crystal, system, method, remark, result
"amorphous SiO2 dried to 1.4 free OH per nm², with strained Si atoms exposed", "bis(ethylcyclopentadienyl)ruthenium adsorbed on a full inhibitor layer of (dimethylamino)trimethylsilane (bound by SiMe3(NMe2) → SiC3H9* + C2H6N*; 0.7 per nm²), at a gas pressure of 10 Pa, in a 1.45 nm² simulation cell", transition-state theory on optB88-vdW//r2SCAN+rVV10, not checked against measurements; one patch of a glass that a learned potential made; the slab has a lower form; with estimated vibrations, "log10 θ_mol,eq (fractional, non-reactive) at 250 °C -2.2"
clean (100) surface of TiN, "ZrCl4 adsorbed on a full inhibitor layer of aniline (bound by aniline → C6H6N* + ½ H2; 4.5 per nm²), less one molecule per cell,, at a gas pressure of 10 Pa, in a 1.78 nm² simulation cell", transition-state theory on rev-vdW-DF2//r2SCAN+rVV10, not checked against measurements; its electronic state is in doubt; with estimated vibrations, "log10 θ_mol,eq (fractional, non-reactive) at 250 °C -2.8"
"Ru(0001)-(2×2)-O (0.25 ML, hcp sites)", "tetrakis(dimethylamido)hafnium adsorbed on a full inhibitor layer of aniline (bound by aniline → C6H6N* + ½ H2; 4.0 per nm²), less one molecule per cell,, at a gas pressure of 10 Pa, in a 1.76 nm² simulation cell", transition-state theory on rev-vdW-DF2//r2SCAN+rVV10, not checked against measurements; with estimated vibrations, "log10 θ_mol,eq (fractional, non-reactive) at 250 °C -7.4"
bare W(110) surface, "MoCl5 adsorbed on a full inhibitor layer of benzenethiol (bound by PhSH → C6H5S* + ½ H2; 2.0 per nm²), less one molecule per cell,, at a gas pressure of 10 Pa, in a 1.48 nm² simulation cell", transition-state theory on r2SCAN+rVV10, not checked against measurements; with estimated vibrations, "log10 θ_mol,eq (fractional, non-reactive) at 400 °C 0.0"
"hydroxylated monoclinic HfO2(-111), with 2.3 terminal OH and 2.3 bridging OH per nm²", "MoCl5 adsorbed on a full inhibitor layer of (dimethylamino)trimethylsilane (bound by SiMe3(NMe2) + H* → SiC3H9* + C2H7N; 3.1 per nm²), less one molecule per cell,, 1.31 nm² cell, gas at 10 Pa", transition-state theory on rev-vdW-DF2//r2SCAN+rVV10, not checked against measurements; the reference layer relaxed to a lower form; with estimated vibrations, "log10 θ_mol,eq (fractional, non-reactive) at 400 °C -8.5"
bare Cu(111), "tricarbonyl(trimethylenemethane)ruthenium adsorbed on a full inhibitor layer of (dimethylamino)dimethyl(octyl)silane (bound by SiMe2(nOct)(NMe2) → SiC12H28N* + ½ H2; 1.3 per nm²), less one molecule per cell,, 1.48 nm² cell, gas at 10 Pa", transition-state theory on rev-vdW-DF2//r2SCAN+rVV10, not checked against measurements; with estimated vibrations, "log10 θ_mol,eq (fractional, non-reactive) at 250 °C -7.8"